First-principles data

1. NaC4N3 (sodium tricyanomethanide) (P-1): r²SCAN shifted to the HSE06 gap refractive index at 589 nm in a direction 22° from the a axis 1.41, refractive index (589 nm, 41° from c) 1.82, index of refraction at 589 nm along a principal axis tilted 25° from b 1.86
2. Ba-Zn-Sn compound Ba2Zn5Sn (Cmcm): r²SCAN volume 25 Å³ per atom